Relaxed structures from a DFT study of an adatom of Re on free-standing monolayer 2H-WS2

They can include metastable forms and reference structures, such as a clean host or a free molecule. Learned potentials proposed many of the starting structures, and made any amorphous part.

A slab (ReS72W36, net moment 1 μB), relaxed in HSE06:
109
Lattice="18.9535 0 0 -9.4768 16.4142 0 0 0 19" pbc="T T F"
S 3.164 1.829 7.324
S 6.317 1.827 7.316
S 9.477 1.825 7.311
S 12.637 1.827 7.316
S 15.79 1.829 7.324
S -1.576 4.55 7.332
S 1.576 4.55 7.332
S 4.738 4.559 7.321
S 7.898 4.563 7.313
S 11.056 4.563 7.313
S 14.216 4.559 7.32
S -3.157 7.293 7.318
S 0 7.284 7.326
S 3.157 7.293 7.318
S 6.319 7.298 7.317
S 9.477 7.3 7.316
S 12.635 7.299 7.317
S -4.738 10.031 7.318
S -1.579 10.027 7.318
S 1.579 10.027 7.318
S 4.738 10.031 7.318
S 7.901 10.038 7.325
S 11.052 10.038 7.325
S -6.32 12.772 7.332
S -3.162 12.767 7.32
S 0 12.763 7.314
S 3.162 12.767 7.32
S 6.321 12.772 7.332
S 9.477 12.773 7.335
S -4.738 15.501 7.323
S -1.578 15.5 7.311
S 1.578 15.5 7.311
S 4.738 15.501 7.323
S 0 1.791 7.374
S -7.909 15.513 7.363
S 7.91 15.513 7.363
W 3.176 0.025 8.888
W 6.327 0.001 8.872
W 9.477 0 8.869
W 12.627 0.001 8.872
W 15.778 0.025 8.888
W 1.607 2.726 8.897
W 4.745 2.738 8.884
W 7.9 2.738 8.871
W 11.054 2.738 8.871
W 14.209 2.738 8.884
W 17.347 2.726 8.897
W -3.161 5.473 8.879
W 0 5.464 8.891
W 3.162 5.473 8.879
W 6.321 5.474 8.874
W 9.477 5.474 8.872
W 12.633 5.474 8.874
W -4.737 8.207 8.875
W -1.579 8.205 8.878
W 1.579 8.205 8.878
W 4.738 8.207 8.875
W 7.898 8.209 8.877
W 11.056 8.209 8.877
W -6.314 10.939 8.88
W -3.157 10.941 8.876
W 0 10.941 8.875
W 3.157 10.941 8.876
W 6.315 10.939 8.88
W 9.477 10.946 8.892
W -4.736 13.679 8.885
W -1.577 13.678 8.873
W 1.578 13.678 8.873
W 4.736 13.679 8.885
W 7.906 13.67 8.903
W 11.048 13.67 8.903
W 9.477 16.394 8.924
S 6.33 1.824 10.433
S 9.477 1.824 10.427
S 12.624 1.825 10.433
S -1.591 4.565 10.445
S 1.592 4.565 10.445
S 4.746 4.566 10.437
S 7.9 4.561 10.43
S 11.054 4.561 10.43
S 14.208 4.566 10.436
S -3.16 7.297 10.436
S 0 7.295 10.439
S 3.16 7.297 10.436
S 6.318 7.296 10.433
S 9.477 7.295 10.433
S 12.635 7.296 10.433
S -4.733 10.027 10.436
S -1.578 10.03 10.435
S 1.578 10.03 10.435
S 4.734 10.027 10.436
S 7.893 10.027 10.44
S 11.06 10.027 10.44
S -6.306 12.753 10.444
S -3.152 12.765 10.435
S 0 12.766 10.432
S 3.152 12.765 10.435
S 6.307 12.753 10.444
S -4.717 15.508 10.438
S -1.573 15.502 10.43
S 1.574 15.502 10.43
S 4.718 15.508 10.438
S 3.177 1.828 10.46
S 15.777 1.828 10.46
S 9.477 12.765 10.465
S -7.806 15.47 10.528
S 7.806 15.471 10.528
S 0 1.9 10.551
Re 9.477 16.385 11.689

A slab (ReS72W36, charge -1, net moment 2 μB), relaxed in r2SCAN+rVV10:
109
Lattice="19.0199 0 0 -9.5099 16.4717 0 0 0 19" pbc="T T F"
S 0 1.801 7.433
S 3.171 1.83 7.378
S 6.335 1.831 7.363
S 9.51 1.83 7.356
S 12.686 1.83 7.363
S 15.849 1.83 7.379
S -1.58 4.567 7.37
S 1.581 4.567 7.37
S 4.753 4.57 7.363
S 7.925 4.575 7.356
S 11.096 4.574 7.356
S 14.267 4.569 7.363
S -3.168 7.32 7.354
S 0 7.314 7.359
S 3.169 7.32 7.354
S 6.34 7.32 7.356
S 9.51 7.321 7.356
S 12.68 7.32 7.355
S -4.754 10.067 7.354
S -1.584 10.066 7.353
S 1.585 10.066 7.353
S 4.755 10.067 7.354
S 7.929 10.07 7.363
S 11.091 10.07 7.363
S -6.344 12.819 7.37
S -3.175 12.814 7.359
S 0.001 12.81 7.353
S 3.176 12.814 7.36
S 6.345 12.819 7.371
S 9.51 12.81 7.379
S -7.949 15.57 7.432
S -4.763 15.556 7.37
S -1.585 15.555 7.354
S 1.586 15.555 7.354
S 4.765 15.556 7.371
S 7.951 15.571 7.434
W 3.182 0.024 8.945
W 15.839 0.024 8.946
W 1.612 2.743 8.945
W 4.757 2.746 8.937
W 7.926 2.745 8.919
W 11.094 2.745 8.919
W 14.264 2.746 8.937
W 17.408 2.742 8.945
W -3.171 5.497 8.921
W 0 5.49 8.93
W 3.172 5.497 8.921
W 6.341 5.491 8.919
W 9.51 5.49 8.917
W 12.68 5.491 8.919
W -4.753 8.236 8.916
W -1.584 8.237 8.917
W 1.585 8.238 8.917
W 4.754 8.236 8.916
W 7.925 8.234 8.919
W 11.096 8.235 8.919
W -6.335 10.976 8.921
W -3.167 10.98 8.917
W 0 10.981 8.916
W 3.168 10.98 8.917
W 6.335 10.976 8.921
W 9.51 10.979 8.937
W -4.755 13.726 8.93
W -1.583 13.724 8.917
W 1.584 13.724 8.917
W 4.756 13.726 8.931
W 7.941 13.704 8.946
W 11.08 13.704 8.946
W -3.163 16.469 8.921
W 0 16.469 8.916
W 3.164 16.469 8.921
W 0.002 0 8.999
S 3.179 1.835 10.521
S 6.349 1.828 10.487
S 9.51 1.828 10.48
S 12.671 1.828 10.487
S 15.841 1.835 10.521
S -1.597 4.59 10.491
S 1.598 4.59 10.491
S 4.758 4.584 10.487
S 7.927 4.576 10.48
S 11.094 4.576 10.48
S 14.262 4.584 10.487
S -3.169 7.327 10.481
S 0 7.326 10.482
S 3.17 7.327 10.481
S 6.339 7.321 10.48
S 9.511 7.319 10.48
S 12.682 7.321 10.479
S -4.749 10.062 10.481
S -1.583 10.066 10.48
S 1.583 10.067 10.48
S 4.75 10.062 10.482
S 7.919 10.058 10.487
S 11.101 10.059 10.487
S -6.332 12.793 10.492
S -3.165 12.808 10.483
S 0 12.809 10.48
S 3.165 12.808 10.483
S 6.333 12.792 10.492
S 9.51 12.801 10.522
S -4.735 15.559 10.491
S -1.579 15.553 10.481
S 1.58 15.553 10.482
S 4.736 15.559 10.492
S 0 1.983 10.681
S -7.792 15.48 10.68
S 7.791 15.479 10.683
Re 0 -0.001 11.647

A slab (ReS72W36, charge -1, net moment 4 μB), relaxed in r2SCAN+rVV10:
109
Lattice="19.0199 0 0 -9.5099 16.4717 0 0 0 19" pbc="T T F"
S -0.001 1.824 7.28
S 3.172 1.831 7.263
S 6.338 1.829 7.268
S 9.511 1.828 7.268
S 12.683 1.829 7.271
S 15.848 1.831 7.267
S -1.583 4.576 7.272
S 1.583 4.576 7.27
S 4.754 4.573 7.268
S 7.925 4.575 7.267
S 11.096 4.574 7.268
S 14.267 4.573 7.271
S -3.168 7.321 7.27
S 0 7.318 7.273
S 3.169 7.322 7.268
S 6.339 7.321 7.267
S 9.511 7.321 7.268
S 12.682 7.321 7.269
S -4.753 10.066 7.269
S -1.584 10.066 7.271
S 1.585 10.066 7.271
S 4.753 10.067 7.269
S 7.926 10.068 7.269
S 11.094 10.068 7.269
S -6.338 12.812 7.271
S -3.172 12.812 7.272
S 0.001 12.81 7.271
S 3.173 12.812 7.274
S 6.338 12.812 7.272
S 9.51 12.809 7.266
S -7.93 15.559 7.28
S -4.755 15.554 7.27
S -1.584 15.554 7.268
S 1.585 15.554 7.27
S 4.755 15.554 7.273
S 7.93 15.559 7.282
W 0.001 0 8.824
W 3.169 0.013 8.831
W 6.343 -0.001 8.829
W 12.677 -0.001 8.832
W 15.851 0.012 8.834
W 1.596 2.737 8.831
W 4.755 2.744 8.831
W 7.925 2.744 8.829
W 11.095 2.744 8.831
W 14.266 2.744 8.835
W 17.424 2.737 8.833
W -3.171 5.493 8.832
W 0 5.487 8.836
W 3.171 5.493 8.829
W 6.34 5.49 8.829
W 9.51 5.49 8.829
W 12.681 5.49 8.831
W -4.753 8.236 8.832
W -1.584 8.236 8.834
W 1.585 8.236 8.833
W 4.754 8.236 8.831
W 7.925 8.236 8.83
W 11.096 8.236 8.83
W -6.338 10.978 8.831
W -3.168 10.98 8.833
W 0 10.98 8.834
W 3.169 10.98 8.834
W 6.339 10.978 8.831
W 9.51 10.982 8.833
W -4.757 13.727 8.835
W -1.584 13.725 8.833
W 1.585 13.725 8.834
W 4.758 13.727 8.837
W 7.937 13.72 8.833
W 11.084 13.72 8.832
W 0 16.469 8.832
S 3.169 1.829 10.405
S 6.341 1.83 10.392
S 9.509 1.83 10.393
S 12.679 1.83 10.395
S 15.852 1.829 10.408
S -1.589 4.575 10.396
S 1.591 4.574 10.394
S 4.756 4.575 10.392
S 7.925 4.575 10.391
S 11.094 4.575 10.392
S 14.265 4.576 10.395
S -3.169 7.321 10.396
S 0.001 7.319 10.396
S 3.17 7.321 10.394
S 6.34 7.32 10.392
S 9.51 7.32 10.392
S 12.68 7.321 10.393
S -4.754 10.066 10.395
S -1.584 10.066 10.397
S 1.585 10.065 10.397
S 4.755 10.065 10.395
S 7.925 10.064 10.394
S 11.095 10.065 10.394
S -6.342 12.807 10.395
S -3.171 12.812 10.395
S 0 12.81 10.397
S 3.171 12.811 10.397
S 6.343 12.806 10.397
S 9.511 12.812 10.407
S -4.753 15.561 10.394
S -1.585 15.556 10.395
S 1.584 15.555 10.396
S 4.753 15.56 10.397
S 0.001 1.86 10.483
S -7.898 15.541 10.482
S 7.9 15.541 10.483
Re 0.001 0 11.737

A slab (ReS72W36, charge -1), relaxed in r2SCAN+rVV10:
109
Lattice="19.0199 0 0 -9.5099 16.4717 0 0 0 19" pbc="T T F"
S -0.026 1.849 7.405
S 3.15 1.818 7.401
S 6.325 1.826 7.387
S 9.506 1.828 7.382
S 12.683 1.83 7.394
S 15.838 1.827 7.413
S -1.588 4.583 7.39
S 1.579 4.579 7.393
S 4.744 4.563 7.387
S 7.918 4.571 7.381
S 11.091 4.573 7.382
S 14.262 4.574 7.388
S -3.168 7.325 7.378
S 0.002 7.324 7.382
S 3.17 7.328 7.379
S 6.337 7.318 7.382
S 9.507 7.318 7.382
S 12.679 7.319 7.38
S -4.75 10.064 7.378
S -1.578 10.069 7.379
S 1.592 10.073 7.382
S 4.761 10.075 7.386
S 7.927 10.068 7.394
S 11.093 10.063 7.387
S -6.334 12.803 7.39
S -3.166 12.81 7.382
S 0.011 12.813 7.382
S 3.191 12.823 7.4
S 6.358 12.832 7.413
S 9.502 12.802 7.413
S -7.921 15.524 7.405
S -4.754 15.549 7.393
S -1.578 15.552 7.379
S 1.596 15.556 7.386
S 4.783 15.561 7.413
S 8.01 15.605 7.546
W 7.918 2.741 8.944
W 11.089 2.746 8.947
W -3.176 5.504 8.947
W 3.171 5.502 8.944
W 6.333 5.485 8.944
W 9.505 5.487 8.943
W 12.675 5.492 8.945
W -4.753 8.236 8.941
W -1.583 8.242 8.942
W 1.586 8.243 8.944
W 4.754 8.239 8.944
W 7.923 8.229 8.947
W 11.095 8.23 8.945
W -6.331 10.968 8.946
W -3.163 10.979 8.942
W 0.006 10.984 8.944
W -1.577 13.723 8.944
W -3.159 16.466 8.944
W 0.003 16.468 8.944
W 12.68 0 8.957
W 15.833 0.043 9
W 0.161 0.092 8.989
W 4.742 2.737 8.958
W 1.562 2.752 8.968
W 14.257 2.756 8.966
W 17.392 2.761 8.969
W -0.001 5.501 8.953
W 3.175 10.984 8.951
W 6.34 10.981 8.957
W 9.516 10.968 8.966
W -4.746 13.719 8.952
W 1.59 13.728 8.951
W 4.77 13.735 8.975
W 7.954 13.689 9
W 11.088 13.68 8.969
W -6.345 16.447 8.968
S 3.154 1.82 10.531
S 6.336 1.824 10.509
S 9.503 1.828 10.506
S 12.665 1.835 10.517
S -1.601 4.606 10.519
S 1.592 4.597 10.511
S 4.748 4.574 10.508
S 7.919 4.571 10.505
S 11.088 4.576 10.506
S 14.256 4.593 10.515
S -3.17 7.332 10.507
S 0.001 7.332 10.509
S 3.17 7.33 10.508
S 6.335 7.315 10.506
S 9.508 7.314 10.506
S 12.681 7.321 10.505
S 7.922 10.05 10.517
S 11.106 10.049 10.515
S -4.745 10.06 10.507
S -1.579 10.069 10.506
S 1.587 10.069 10.51
S 4.754 10.062 10.513
S -6.321 12.782 10.519
S -3.159 12.805 10.509
S 0.004 12.81 10.51
S 3.171 12.811 10.518
S 6.34 12.786 10.541
S -4.733 15.551 10.512
S -1.577 15.552 10.508
S 1.582 15.557 10.513
S 4.733 15.568 10.541
S 15.831 1.855 10.555
S 9.523 12.782 10.555
S -0.043 1.977 10.654
S -7.819 15.446 10.653
S 7.755 15.457 10.785
Re -0.001 -0.001 11.622

A slab (ReS72W36, charge -1, net moment 2 μB), relaxed in HSE06:
109
Lattice="18.9535 0 0 -9.4768 16.4142 0 0 0 19" pbc="T T F"
S -1.579 10.031 7.35
S 1.579 10.031 7.35
S 0 12.766 7.35
S 0 1.788 7.432
S 3.161 1.825 7.375
S 6.313 1.825 7.36
S 9.477 1.824 7.353
S 12.642 1.825 7.36
S 15.794 1.825 7.375
S 1.575 4.55 7.367
S -1.575 4.55 7.367
S 4.737 4.554 7.36
S 7.897 4.559 7.353
S 11.057 4.559 7.353
S 14.217 4.554 7.36
S -3.157 7.295 7.351
S 0 7.288 7.356
S 3.157 7.295 7.351
S 6.318 7.295 7.353
S 9.477 7.296 7.353
S 12.636 7.295 7.353
S -4.738 10.033 7.351
S 4.738 10.032 7.351
S 7.901 10.035 7.36
S 11.052 10.035 7.36
S -6.324 12.775 7.367
S -3.165 12.77 7.356
S 3.165 12.77 7.356
S 6.324 12.775 7.367
S 9.477 12.765 7.374
S -7.928 15.519 7.431
S -4.748 15.503 7.367
S -1.58 15.501 7.351
S 1.581 15.501 7.351
S 4.749 15.503 7.367
S 7.928 15.519 7.431
W 3.169 0.026 8.937
W 6.324 -0.002 8.913
W 15.785 0.026 8.937
W 1.607 2.731 8.938
W 4.741 2.737 8.93
W 7.899 2.736 8.912
W 11.055 2.736 8.912
W 14.214 2.737 8.929
W 17.347 2.732 8.937
W -3.16 5.477 8.913
W 0 5.47 8.923
W 3.161 5.477 8.913
W 6.319 5.472 8.912
W 9.477 5.471 8.91
W 12.635 5.472 8.912
W -4.736 8.208 8.908
W -1.579 8.209 8.909
W 1.579 8.209 8.909
W 4.737 8.208 8.908
W 7.897 8.206 8.912
W 11.057 8.206 8.912
W -6.314 10.939 8.913
W -3.157 10.942 8.909
W 0 10.943 8.908
W 3.157 10.942 8.909
W 6.314 10.938 8.913
W 9.477 10.94 8.929
W -4.74 13.679 8.923
W -1.578 13.677 8.909
W 1.578 13.677 8.909
W 4.74 13.679 8.922
W 7.915 13.656 8.937
W 11.039 13.656 8.937
W 0 16.412 8.909
W 3.153 16.413 8.913
W 0 -0.001 9.006
S 3.168 1.828 10.509
S 6.328 1.822 10.475
S 9.477 1.822 10.468
S 12.627 1.822 10.475
S 15.786 1.829 10.509
S -1.592 4.573 10.479
S 1.592 4.573 10.479
S 4.742 4.568 10.475
S 7.899 4.56 10.469
S 11.055 4.56 10.468
S 14.212 4.569 10.475
S -3.158 7.301 10.469
S 0 7.3 10.47
S 3.159 7.301 10.469
S 6.316 7.296 10.468
S 9.477 7.294 10.468
S 12.638 7.296 10.467
S -4.733 10.028 10.469
S -1.578 10.032 10.467
S 1.578 10.032 10.467
S 4.733 10.028 10.469
S 7.891 10.024 10.475
S 11.062 10.024 10.475
S -6.312 12.749 10.479
S 6.313 12.749 10.478
S -3.154 12.764 10.47
S 0 12.765 10.467
S 3.155 12.764 10.47
S 9.477 12.756 10.509
S -4.721 15.506 10.479
S -1.574 15.499 10.469
S 1.575 15.499 10.469
S 4.721 15.506 10.478
S 0 1.973 10.661
S -7.768 15.428 10.66
S 7.769 15.428 10.66
Re 0 0 11.65

A slab (ReS72W36, charge -1, net moment 4 μB), relaxed in HSE06:
109
Lattice="18.9535 0 0 -9.4768 16.4142 0 0 0 19" pbc="T T F"
S 0 1.815 7.28
S 3.162 1.825 7.263
S 6.316 1.824 7.267
S 9.477 1.822 7.265
S 12.639 1.824 7.266
S 15.793 1.825 7.263
S -1.577 4.56 7.268
S 1.578 4.56 7.269
S 4.738 4.557 7.267
S 7.897 4.559 7.264
S 11.057 4.559 7.264
S 14.217 4.558 7.266
S -3.157 7.297 7.266
S 0 7.293 7.27
S 3.157 7.296 7.266
S 6.317 7.296 7.265
S 9.477 7.296 7.264
S 12.637 7.296 7.265
S -4.737 10.032 7.266
S -1.579 10.032 7.268
S 1.579 10.031 7.268
S 4.736 10.031 7.266
S 7.898 10.033 7.266
S 11.055 10.033 7.266
S -6.317 12.768 7.268
S -3.161 12.768 7.27
S 0 12.766 7.268
S 3.161 12.768 7.27
S 6.316 12.768 7.268
S 9.477 12.764 7.263
S -7.905 15.506 7.28
S -4.739 15.5 7.269
S -1.579 15.5 7.266
S 1.58 15.5 7.266
S 4.74 15.5 7.268
S 7.905 15.506 7.28
W 0 0 8.827
W 3.158 0.014 8.825
W 6.321 0 8.823
W 9.477 -0.002 8.824
W 12.634 0 8.823
W 15.796 0.014 8.824
W 1.592 2.727 8.824
W 4.738 2.735 8.827
W 7.898 2.735 8.822
W 11.057 2.735 8.822
W 14.216 2.736 8.826
W 17.363 2.728 8.824
W -3.16 5.474 8.823
W 0 5.469 8.828
W 3.16 5.473 8.823
W 6.318 5.472 8.822
W 9.477 5.471 8.821
W 12.636 5.472 8.822
W -4.737 8.208 8.823
W -1.579 8.208 8.826
W 1.579 8.208 8.826
W 4.737 8.208 8.824
W 7.897 8.207 8.822
W 11.056 8.207 8.822
W -6.317 10.941 8.823
W -3.158 10.943 8.826
W 0 10.943 8.827
W 3.158 10.943 8.826
W 6.316 10.94 8.823
W 9.476 10.943 8.826
W -4.741 13.679 8.828
W -1.579 13.678 8.826
W 1.579 13.678 8.826
W 4.741 13.68 8.828
W 7.91 13.672 8.824
W 11.043 13.672 8.825
S 3.158 1.823 10.395
S 6.32 1.824 10.382
S 9.477 1.824 10.38
S 12.635 1.824 10.381
S 15.797 1.823 10.395
S -1.584 4.559 10.382
S 1.584 4.558 10.382
S 4.74 4.56 10.382
S 7.898 4.56 10.379
S 11.056 4.56 10.379
S 14.214 4.561 10.381
S -3.159 7.296 10.382
S 0 7.294 10.383
S 3.159 7.296 10.383
S 6.318 7.295 10.38
S 9.477 7.295 10.379
S 12.636 7.295 10.38
S -4.738 10.031 10.382
S -1.579 10.031 10.385
S 1.579 10.031 10.385
S 4.738 10.031 10.383
S 7.897 10.03 10.381
S 11.056 10.03 10.381
S -6.321 12.763 10.382
S -3.16 12.767 10.383
S 0 12.766 10.385
S 3.16 12.767 10.383
S 6.321 12.763 10.382
S 9.476 12.768 10.395
S -4.737 15.507 10.382
S -1.579 15.502 10.383
S 1.58 15.502 10.383
S 4.737 15.507 10.382
S 0 1.855 10.473
S -7.87 15.486 10.473
S 7.87 15.486 10.473
Re 0 0 11.737

A slab (ReS72W36, charge -2, net moment 1 μB), relaxed in r2SCAN+rVV10:
109
Lattice="19.0199 0 0 -9.5099 16.4717 0 0 0 19" pbc="T T F"
S 0.06 1.858 7.533
S 7.929 15.487 7.531
S 3.165 1.831 7.602
S 6.348 1.819 7.585
S 9.53 1.822 7.604
S -1.603 4.573 7.6
S 1.583 4.563 7.589
S 4.762 4.568 7.563
S 7.94 4.565 7.579
S 11.116 4.562 7.61
S -3.174 7.301 7.611
S -0.01 7.319 7.575
S 3.165 7.321 7.558
S 6.347 7.316 7.56
S 9.525 7.311 7.579
S 12.696 7.306 7.604
S -4.754 10.063 7.596
S -1.593 10.065 7.585
S 1.576 10.07 7.569
S 4.751 10.069 7.558
S 7.934 10.062 7.563
S 11.108 10.063 7.585
S -6.346 12.818 7.592
S -3.175 12.813 7.593
S -0.004 12.817 7.585
S 3.166 12.819 7.575
S 6.349 12.817 7.59
S 9.506 12.814 7.602
S -7.943 15.566 7.593
S -4.765 15.557 7.592
S -1.583 15.555 7.596
S 1.599 15.568 7.61
S 4.747 15.572 7.6
S 12.729 1.842 7.676
S 14.278 4.525 7.676
S 15.855 1.826 7.752
W 18.842 0.099 9.048
W -1.438 2.664 9.141
W 7.929 2.74 9.148
W 4.767 2.75 9.141
W 0.001 5.495 9.14
W 3.182 5.497 9.125
W 6.344 5.488 9.126
W 9.514 5.487 9.149
W 1.583 8.238 9.128
W 4.755 8.235 9.116
W 7.928 8.232 9.126
W 11.101 8.233 9.148
W -0.003 10.982 9.14
W 3.166 10.98 9.128
W 6.34 10.965 9.126
W 9.511 10.966 9.141
W 4.751 13.722 9.14
W 6.486 16.384 9.139
W 3.166 0.013 9.151
W 12.681 0.002 9.194
W 1.587 2.746 9.187
W 11.091 2.743 9.187
W 12.68 5.493 9.187
W 15.848 5.487 9.194
W -4.749 8.24 9.166
W -1.582 8.238 9.15
W -6.336 10.987 9.154
W -3.171 10.982 9.154
W -4.761 13.729 9.154
W -1.588 13.724 9.154
W 1.584 13.721 9.15
W 7.924 13.724 9.188
W 11.081 13.722 9.151
W -3.174 16.463 9.154
W -0.001 16.463 9.166
W 14.258 2.748 9.322
S -8.034 15.618 10.633
S 3.208 1.831 10.713
S 6.343 1.83 10.707
S 9.491 1.823 10.727
S -1.557 4.54 10.7
S 1.609 4.62 10.702
S 4.762 4.585 10.694
S 7.919 4.577 10.701
S 11.079 4.583 10.737
S -3.156 7.336 10.732
S 0.009 7.322 10.703
S 3.177 7.328 10.682
S 6.338 7.321 10.682
S 9.504 7.323 10.701
S 12.675 7.339 10.727
S -4.753 10.075 10.722
S -1.58 10.069 10.71
S 1.587 10.063 10.694
S 4.751 10.055 10.682
S 7.92 10.053 10.694
S 11.096 10.062 10.707
S -6.35 12.823 10.718
S -3.174 12.812 10.716
S -0.001 12.803 10.71
S 3.173 12.801 10.703
S 6.312 12.766 10.702
S 9.527 12.775 10.713
S -1.593 15.549 10.722
S 1.578 15.535 10.732
S 4.8 15.549 10.699
S -4.771 15.557 10.718
S 12.612 1.806 10.786
S 14.251 4.644 10.786
Re 17.339 0.965 11.231
S 0.255 2.05 11.192
S 7.864 15.219 11.199
S 15.467 2.049 11.469

A slab (ReS72W36, charge -2, net moment 3 μB), relaxed in r2SCAN+rVV10:
109
Lattice="19.0199 0 0 -9.5099 16.4717 0 0 0 19" pbc="T T F"
S 3.169 1.829 7.308
S 6.334 1.829 7.295
S 9.51 1.827 7.289
S 12.687 1.829 7.297
S 15.85 1.829 7.31
S -1.58 4.558 7.307
S 1.579 4.559 7.306
S 4.752 4.569 7.295
S 7.924 4.574 7.288
S 11.097 4.574 7.289
S 14.268 4.568 7.296
S -3.167 7.318 7.29
S 0 7.311 7.295
S 3.167 7.319 7.289
S 6.339 7.321 7.289
S 9.51 7.322 7.289
S 12.682 7.321 7.29
S -4.755 10.068 7.29
S -1.585 10.065 7.29
S 1.584 10.066 7.29
S 4.755 10.069 7.29
S 7.928 10.072 7.296
S 11.091 10.071 7.296
S -6.351 12.823 7.307
S -3.178 12.815 7.295
S 0 12.81 7.29
S 3.178 12.815 7.296
S 6.351 12.823 7.308
S 9.51 12.812 7.31
S -4.771 15.559 7.306
S -1.587 15.554 7.29
S 1.587 15.554 7.291
S 4.771 15.559 7.308
S 0 1.783 7.371
S -7.966 15.579 7.371
S 7.965 15.579 7.372
W 9.51 5.49 8.85
W 3.167 0.029 8.876
W 15.853 0.028 8.878
W 1.609 2.728 8.876
W 4.756 2.745 8.865
W 7.926 2.744 8.852
W 11.094 2.744 8.853
W 14.264 2.745 8.867
W 17.411 2.727 8.878
W -3.171 5.493 8.856
W 0 5.484 8.865
W 3.171 5.494 8.854
W 6.34 5.491 8.851
W 12.68 5.491 8.853
W -4.752 8.237 8.851
W -1.584 8.236 8.853
W 1.584 8.236 8.853
W 4.752 8.237 8.851
W 7.924 8.235 8.852
W 11.096 8.235 8.852
W -6.337 10.978 8.856
W -3.168 10.981 8.853
W 0 10.98 8.852
W 3.168 10.981 8.853
W 6.337 10.978 8.856
W 9.51 10.98 8.867
W -4.76 13.729 8.866
W -1.585 13.724 8.853
W 1.584 13.724 8.854
W 4.76 13.728 8.867
W 7.952 13.714 8.878
W 11.068 13.714 8.877
W -3.166 16.47 8.855
W 0 16.468 8.851
W 3.166 16.469 8.856
W 0 -0.001 8.973
S 6.346 1.83 10.419
S 9.509 1.828 10.414
S 12.673 1.829 10.421
S -1.594 4.579 10.425
S 1.595 4.579 10.424
S 4.758 4.58 10.418
S 7.926 4.575 10.412
S 11.094 4.575 10.413
S 14.262 4.58 10.42
S -3.169 7.324 10.416
S 0 7.321 10.417
S 3.169 7.324 10.415
S 6.339 7.321 10.413
S 9.51 7.319 10.412
S 12.681 7.321 10.414
S -4.751 10.064 10.416
S -1.584 10.066 10.416
S 1.583 10.066 10.416
S 4.751 10.064 10.416
S 7.922 10.06 10.42
S 11.098 10.06 10.42
S -6.341 12.801 10.425
S -3.169 12.81 10.418
S -0.001 12.809 10.416
S 3.169 12.809 10.418
S 6.341 12.8 10.426
S -4.747 15.562 10.425
S -1.583 15.553 10.416
S 1.582 15.553 10.417
S 4.746 15.561 10.426
S 3.179 1.835 10.459
S 15.841 1.835 10.462
S 9.51 12.8 10.461
S 0.001 1.942 10.641
S -7.827 15.5 10.641
S 7.828 15.5 10.642
Re 0.001 0 11.712

A slab (ReS72W36, net moment 1 μB), relaxed in r2SCAN+rVV10:
109
Lattice="19.0199 0 0 -9.5099 16.4717 0 0 0 19" pbc="T T F"
S -0.033 1.815 6.926
S 15.817 1.832 6.946
S 14.241 4.574 6.949
S -1.569 4.653 6.892
S -3.17 7.347 6.943
S -4.744 10.065 6.949
S -6.309 12.785 6.932
S 9.493 12.793 6.947
S -7.826 15.518 6.862
S 7.884 15.529 6.929
S 6.314 1.837 7.007
S 9.494 1.831 7.006
S 12.661 1.83 6.99
S 3.112 1.851 7.008
S 1.573 4.511 7.02
S 4.73 4.561 7.021
S 7.897 4.567 7.009
S 11.069 4.568 6.986
S 0.021 7.331 6.977
S 3.165 7.295 7.015
S 6.319 7.304 7.014
S 9.485 7.308 6.987
S 12.664 7.318 6.958
S -1.563 10.076 6.968
S 1.604 10.069 7.002
S 4.754 10.056 7.015
S 7.904 10.051 6.991
S 11.084 10.052 6.958
S -3.141 12.812 6.962
S 0.025 12.818 6.994
S 3.189 12.817 7.014
S 6.348 12.806 7.005
S -4.721 15.56 6.959
S -1.569 15.563 6.992
S 1.596 15.562 7.008
S 4.763 15.565 7.013
W 17.388 2.822 8.45
W 9.558 16.378 8.389
W 15.879 0.028 8.548
W 14.255 2.755 8.527
W -3.178 5.509 8.488
W -0.009 5.492 8.53
W 12.669 5.494 8.525
W -1.583 8.242 8.523
W 11.087 8.23 8.529
W 14.261 8.24 8.511
W -6.334 10.971 8.508
W -3.161 10.98 8.521
W 9.509 10.973 8.528
W -7.904 13.7 8.474
W -4.741 13.717 8.51
W -1.574 13.727 8.546
W 7.951 13.738 8.534
W -6.329 16.458 8.507
W 9.514 0.002 8.567
W 12.687 0.014 8.569
W 1.464 2.663 8.586
W 4.715 2.731 8.575
W 7.906 2.74 8.572
W 11.086 2.747 8.56
W 3.142 5.46 8.579
W 6.318 5.477 8.58
W 9.495 5.486 8.558
W 1.585 8.234 8.562
W 4.744 8.223 8.579
W 7.914 8.227 8.562
W 0.009 10.984 8.551
W 3.179 10.984 8.575
W 6.344 10.978 8.57
W 1.599 13.732 8.57
W 4.775 13.737 8.575
W -3.166 16.467 8.55
S -7.903 15.523 10.022
S 3.093 1.783 10.116
S 6.313 1.814 10.128
S 9.504 1.832 10.129
S 12.692 1.85 10.119
S 15.927 1.87 10.119
S 1.522 4.517 10.117
S -1.611 4.605 10.057
S 4.725 4.553 10.144
S 7.915 4.57 10.134
S 11.097 4.585 10.11
S 14.268 4.594 10.075
S -3.177 7.322 10.07
S -0.015 7.318 10.101
S 3.148 7.301 10.137
S 6.333 7.313 10.137
S 9.513 7.321 10.112
S 12.682 7.325 10.083
S -4.754 10.064 10.076
S -1.59 10.063 10.095
S 1.582 10.066 10.126
S 4.759 10.062 10.137
S 7.939 10.065 10.117
S 11.104 10.065 10.082
S -6.335 12.802 10.061
S -3.171 12.804 10.089
S 0.002 12.811 10.118
S 3.186 12.82 10.136
S 6.376 12.827 10.122
S 9.545 12.81 10.073
S -4.759 15.538 10.085
S -1.586 15.55 10.118
S 1.594 15.564 10.131
S 4.782 15.582 10.122
S 7.968 15.637 10.15
Re -0.569 1.398 10.364
S 0.276 2.174 12.138
